Sr2ScNbO6 (space group P21/c) / DFT (r2SCAN) / shortest Nb–O bond length 1.99 Å / shortest Sc–O bond length 2.10 Å / shortest Sr–O bond length 2.54 Å
Zr-Ti-Ir compound Zr2TiIr2 (space group #71) / DFT (r2SCAN) / shortest Ti–Ir bond length 2.51 Å / shortest Zr–Ir bond length 2.84 Å
CsTl2U3Se8 (cesium thallium uranium selenide) (space group #8) / r2SCAN+rVV10 / shortest U–Se bond length 2.77 Å / shortest Tl–Se bond length 3.00 Å / shortest Cs–Se bond length 3.43 Å
La2MnPd4Ge3 (space group P-4m2) / DFT (r2SCAN) / shortest Pd–Ge bond length 2.49 Å / shortest Mn–Pd bond length 2.56 Å / shortest La–Ge bond length 3.32 Å